DFT results

crystal  case  functional  remark  shortest Hf-Ta bond length between adsorbate and surface [Å]  shortest Cl-Ta bond length between adsorbate and surface [Å]  largest change in d(Hf–Cl) from the free to the adsorbed molecule [Å]
HfCl4 adsorbed on bare θ-TaN(0001), ending in Ta  coverage 1.12 per nm², intact  r2SCAN+rVV10  partly dissociated, with a bond stretched by over 18%; the surface is metastable, as it has a lower form; at best metastable, as a reacted form is lower in r2SCAN+rVV10  2.83  2.56  0.528